Q: What does one-shot HSE06 on r²SCAN+rVV10 orbitals and geometries give for a freestanding (001)-oriented ZrO2 thin film 2 cation layers thick, cut from the ferroelectric orthorhombic Pca2_1 phase (polar axis c, with 2 H2O taken up on each face and 1 × (H⁺ taken off on the positive face and H⁺ added on the negative face) per 27 Å² cell) (remark: not checked against measurements; rough, as the bare film leaves this phase)?
A: The energy change from the bare film (per cell, taking up H2O, negative if favorable) is -4.182 eV.